DFT results

According to G0W0@r²SCAN, PbMn2O6 (space group No. 162) (start: r²SCAN) has a band gap by G0W0 from r2SCAN of 1.65 eV, a least direct gap within one spin by G0W0 from r2SCAN of 1.89 eV, a splitting of the conduction edge between the spins by G0W0 from r2SCAN of 0.00 eV and a splitting of the valence edge between the spins by G0W0 from r2SCAN of 0.00 eV.
According to G0W0@r²SCAN, Mg3VS4 (space group No. 65) (start: r²SCAN) has a band gap by G0W0 from r2SCAN of 2.52 eV, a least direct gap within one spin by G0W0 from r2SCAN of 2.70 eV, a splitting of the conduction edge between the spins by G0W0 from r2SCAN of 0.00 eV and a splitting of the valence edge between the spins by G0W0 from r2SCAN of 0.00 eV.
At the G0W0@r²SCAN level, NiTeO3 (space group No. 173) (start: r²SCAN) shows a band gap by G0W0 from r2SCAN of 4.17 eV, a least direct gap within one spin by G0W0 from r2SCAN of 4.26 eV, a splitting of the conduction edge between the spins by G0W0 from r2SCAN of 0.00 eV and a splitting of the valence edge between the spins by G0W0 from r2SCAN of 0.00 eV.
At the G0W0@r²SCAN level, ZrMoO4 (space group No. 141) (start: r²SCAN) shows a band gap by G0W0 from r2SCAN of 2.59 eV, a least direct gap within one spin by G0W0 from r2SCAN of 3.21 eV, a splitting of the conduction edge between the spins by G0W0 from r2SCAN of 0.31 eV and a splitting of the valence edge between the spins by G0W0 from r2SCAN of 1.56 eV.
At the G0W0@r²SCAN level, NiAl2O4 (space group No. 74) (start: r²SCAN) shows a band gap by G0W0 from r2SCAN of 4.10 eV, a least direct gap within one spin by G0W0 from r2SCAN of 4.10 eV, a splitting of the conduction edge between the spins by G0W0 from r2SCAN of 0.00 eV and a splitting of the valence edge between the spins by G0W0 from r2SCAN of 0.00 eV. Measurements on NiAl2O4 (spinel, Fd-3m) find an optical gap of 3.34 eV (ceramic, 298 K, UV-Vis absorption).
According to G0W0@r²SCAN, Mg3CoO4 (space group Pm-3m) (start: r²SCAN) has a band gap by G0W0 from r2SCAN of 3.53 eV, a least direct gap within one spin by G0W0 from r2SCAN of 3.60 eV, a splitting of the conduction edge between the spins by G0W0 from r2SCAN of 0.00 eV and a splitting of the valence edge between the spins by G0W0 from r2SCAN of 0.00 eV.
At the G0W0@r²SCAN level, Na2NiSnO4 (space group No. 13) (start: r²SCAN) shows a band gap by G0W0 from r2SCAN of 3.50 eV, a least direct gap within one spin by G0W0 from r2SCAN of 3.50 eV, a splitting of the conduction edge between the spins by G0W0 from r2SCAN of 0.00 eV and a splitting of the valence edge between the spins by G0W0 from r2SCAN of 0.00 eV.